We ran r2SCAN on HfNbCo₃Ga (space group R3m, rhombohedral) and found that its formation energy per atom is -0.2 eV/atom.
When Sr₂PtH₄ (space group I4/mmm, tetragonal) is calculated with PBEsol, the formation energy per atom is -0.6 eV/atom.
When Li5BeGeSi (space group P-6m2) is calculated with r2SCAN, the formation energy per atom is -0.2 eV/atom.
When IrOsO₄ (space group I4₁md, tetragonal) is calculated with r2SCAN, the formation energy per atom is -1.0 eV/atom.